HSE06 on r2SCAN geometries gives an H atom (neighbours Zn at 1.63 Å (which has 3 O), Ga at 1.68 Å (4 O); nearest O at 2.49 and 2.50 Å) at an O vacancy holding two H (charge 0; as two H on metals; the missing O was bonded to 2 Ga and 1 Zn; nearest metals Ga at 1.9 Å, Zn at 2.1 Å, Ga at 2.5 Å, Ga at 3.1 Å and Zn at 3.4 Å) in amorphous InGaZnO4 (remark: such values missed their lab check, which had only other elements; a learned potential made the glass) a quadrupole coupling C_Q of ²H of 0.081 MHz and a field-gradient asymmetry η of 0.35.